Simulation summary

| Crystal | Space group | System | Method | Result |
|---|---|---|---|---|
| MnNi7 | Cmmm | - | GGA-PBEsol | density ρ 9.120 g/cm3; mean nearest-neighbor separation 2.449 Å; unit cell dimension a 4.928 Å; lattice parameter b 9.874 Å; c 3.486 Å; ⟨d⟩ from the Ni site to its 12 NNs 2.465 Å |
| cubic NbPt | Pm-3m | - | r²SCAN | density ρ 14.15 g/cm3; mean nearest-neighbor separation 2.800 Å; unit cell dimension a 3.233 Å; shortest distance between platinum and a neighbouring atom 2.800 Å |
| CaAgCl4 | I4/mcm | - | r²SCAN | density ρ 3.294 g/cm3; mean nearest-neighbor separation 2.526 Å; unit cell dimension a 6.783 Å; c 12.70 Å; mean radius of the first coordination shell around the chlorine site 2.455 Å |
| V4N | Pm-3m | -1% biaxial strain in the (110) plane | r²SCAN | density ρ 6.041 g/cm3; mean nearest-neighbor separation 2.108 Å; d_min(V–first shell) 1.935 Å; maximum distance from V to its first-shell neighbors 2.827 Å; strain component in the direction normal to (110) 2.274 % |
| rhombohedral Pt4GeTe5 | R-3m | - | r²SCAN | density ρ 11.24 g/cm3; mean nearest-neighbor separation 2.778 Å; unit cell dimension a 3.971 Å; c 48.38 Å; ⟨d⟩ from the Pt site to its 6 NNs 2.776 Å |
| orthorhombic OsGa2 | Fddd | - | HSE | density ρ 12.90 g/cm3; mean nearest-neighbor separation 2.570 Å; unit cell dimension a 4.722 Å; lattice parameter b 8.249 Å; c 8.716 Å; ⟨d⟩ from the Os site to its 10 NNs 2.671 Å |
| monoclinic AgPb2As3 | Cc | - | r²SCAN | density ρ 6.939 g/cm3; mean nearest-neighbor separation 2.612 Å; unit cell dimension a 7.582 Å; lattice parameter b 13.18 Å; c 7.601 Å; cell angle beta (conventional cell) 109.7 ° |
| YScTe4 | C2/m | - | r²SCAN | density ρ 6.089 g/cm3; mean nearest-neighbor separation 2.949 Å; unit cell dimension a 7.190 Å; lattice parameter b 14.19 Å; c 7.368 Å; cell angle beta (conventional cell) 110.8 ° |